{"formula": "MnKCl3", "sg": "I4/mcm", "case": "bromine atom occupying a chlorine lattice site (Br_{Cl}) (2-fold site), 1 in 24", "xc": "r2SCAN", "substitution energy [eV]": 0.45}
{"formula": "NpH3", "sg": "P-3m1", "case": "Y substituting for Np, 1 in 12", "xc": "PBEsol", "substitution energy [eV]": -2.08}
{"formula": "CrAu6In", "sg": "P4/mmm", "case": "Co substituting for Cr, 1 in 4", "xc": "r²SCAN+rVV10", "remark": "not the ground state", "substitution energy [eV]": 0.70}
{"formula": "MgPt2", "sg": "I41/amd", "case": "Zn substituting for Mg, 1 in 8", "xc": "PBEsol", "substitution energy [eV]": 0.76}
{"formula": "Ru2Al3", "sg": "I4/mmm", "case": "Si substituting for Ru, 1 in 10", "xc": "PET-OMat-S (machine-learned potential)", "substitution energy [eV]": 1.86}
{"formula": "IrMnTi4", "sg": "P4/mmm", "case": "cobalt atom occupying an iridium lattice site (Co_{Ir}), 1 in 4", "xc": "PET-OMat-S (machine-learned potential)", "substitution energy [eV]": 1.14}
{"formula": "Sn4Cu3AgNi8", "sg": "P4/mmm", "case": "arsenic atom occupying a tin lattice site (As_{Sn}) (next to 4 Ag, 2 Cu and 8 Ni), 1 in 8", "xc": "N12", "remark": "doubtful: it includes the strain energy of another functional's geometry", "substitution energy [eV]": 0.29}
{"formula": "ZnO", "case": "selenium atom occupying a zinc lattice site (Se_{Zn}), 1 in 18", "xc": "HSE06", "substitution energy [eV]": 5.13}
{"formula": "Sr3Ta4O12", "sg": "Im-3", "case": "Ca substituting for Sr, 1 in 6", "xc": "vdW-DF2", "remark": "doubtful: it includes the strain energy of another functional's geometry", "substitution energy [eV]": 0.31}
{"formula": "AlB2-type ScB2", "sg": "P6/mmm", "case": "Pb substituting for Sc, 1 in 8", "xc": "optB88-vdW", "remark": "doubtful: it includes the strain energy of another functional's geometry", "substitution energy [eV]": 6.42}
{"formula": "Mg3Zn3S4Te2", "sg": "P3m1", "case": "As substituting for S (site 2 of 4), 1 in 12", "xc": "r2SCAN", "remark": "doubtful", "substitution energy [eV]": 1.88}
{"formula": "ZrHf4C4", "sg": "I4/m", "case": "silicon atom occupying a carbon lattice site (Si_{C}), 1 in 16", "xc": "HSE06", "remark": "doubtful: it includes the strain energy of another functional's geometry", "substitution energy [eV]": 2.94}
{"formula": "Pt9NbZr2", "sg": "P4/mmm", "case": "iron atom occupying a platinum lattice site (Fe_{Pt}) (site 2 of 4), 1 in 18", "xc": "r²SCAN+rVV10", "substitution energy [eV]": 1.54}
{"formula": "kesterite SnZnCu2Se4", "case": "germanium atom occupying a tin lattice site (Ge_{Sn}), 1 in 4", "xc": "PBEsol", "substitution energy [eV]": 0.25}
{"formula": "ZnBa2Si3", "sg": "Fmmm", "case": "copper atom occupying a zinc lattice site (Cu_{Zn}), 1 in 4", "xc": "r²SCAN+SOC", "remark": "doubtful: it includes the strain energy of another functional's geometry", "substitution energy [eV]": -0.07}
{"formula": "Ga3Mg6Ba2", "sg": "P31m", "case": "silicon atom occupying a gallium lattice site (Si_{Ga}), 1 in 9", "xc": "PBEsol", "substitution energy [eV]": -0.24}